First-principles data

Compound  Space group  Case  measured  Functional  Remark  Effective mass of electrons [m0]
Na2SrSe2  P-3m1  -  -  PBEsol+D3(BJ)  -  0.22
La4Al3InO12  P-1  -  -  DFT-PBEsol  doubtful  2.09
Ba2SrSn2O7  I4/mmm  at 5 GPa  -  MS2  -  0.36
3R-AgGaO2  -  -  -  DFT-HSE06  -  0.35
SnO  Pmn21  -0.5% biaxial strain in the (100) plane  -  r2SCAN+rVV10  -  0.33
Ag2ZnSiSe2Te2  C2  +2% uniaxial strain parallel to [100]  -  DFT-PBEsol  doubtful: the gap is so narrow that the bands may be inverted  0.06
IrInF6  R-3m  -  -  optB88-vdW  -  1.15
AgCdSbS4  I-4  lattice fixed to that of AgCdPS4  -  DFT-HSE06  -  0.31
GaScAl2N4  I-4m2  -  -  optB86b-vdW  -  0.32
BaAlCuTe2Se  Cmc2_1  -  -  DFT-r2SCAN  -  0.30
CF4  Cmc2_1  -  -  optB88-vdW  -  1.73
GeClF3  Cmc2_1  3 GPa  -  rVV10  -  0.55
Ga7AlSe5S3  P3m1  under +6.75% shear between [1-100] and [11-20]  -  rev-vdW-DF2  -  0.41
NaSr2Fe2N3  Cc  -  -  DFT-r2SCAN  -  1.41
paraelectric BaAl2O4  -  biaxial ε_∥ = -2.4%, (0001) plane  -  optPBE-vdW  -  0.45
C10H24P2O4  C2/m  uniaxial strain ∥ [001]: +2%, transverse dimensions constant  -  HSE06+D3(BJ)  -  1.88
Cs2TeO2F4  I4/mmm  -  -  HLE16  -  2.41
Ruddlesden-Popper Ba2ZrO4  I4/mmm  under +1.5% shear between [001] and [100]  -  DFT-r2SCAN  doubtful  0.56
CsPdO6Br  P312  -  -  DFT-r2SCAN  -  1.57
LiGe2P3  Imm2  -  -  DFT-HSE06  -  0.23
BaSr2CaS4  Cmmm  -  -  MS0  doubtful  0.45
Hf2PtS6  C2/m  at 6 GPa  -  rVV10  doubtful  0.44
C4H7BrINTe2  Cc  +1% uniaxial strain along [001]  -  DFT-HSE06  doubtful  4.37
Ga2Se2Te  I4_1md  biaxial ε_∥ = -1%, (100) plane  -  DFT-HSE06  doubtful  0.39
3R-MoSe2  R3m  +2% uniaxial strain along [0001]  MoSe2 (P63/mmc): electron mass = 0.8 m_e (monolayer)  r2SCAN+D3(BJ)  -  0.62
Mg3ZnO4  Cmmm  lattice fixed to that of Mg3MnO4  -  DFT-r2SCAN  -  0.32
Zr3PtS8  P-3m1  -  -  TASK  -  0.69
21H-SiC  P3m1  -2% biaxial strain in the (0001) plane  unstrained SiC (phase not stated): electron mass = 0.6 m_e (mean value)  DFT-PBEsol  -  0.50
Ga3BP4  I-42m  3 GPa  -  DFT-r2SCAN  -  0.32
MgZn5Se2Te4  P3m1  +1.2% biaxial strain in the (0001) plane  -  DFT-HSE06  -  0.15
C14H14Br2N2OZn  P-1  -  -  DFT (LDA)  doubtful  5.60
SiI3At  Pmn2_1  2 GPa  -  mTASK  doubtful  0.85